TaAl (P4/nmm, no. 129) (lattice fixed to that of WAl) was studied in DFT-r2SCAN, where its basal-plane ρλ equals 6.912 10⁻¹⁶ Ω m² and its product of resistivity and electron mean free path along the c direction equals 12.41 10⁻¹⁶ Ω m².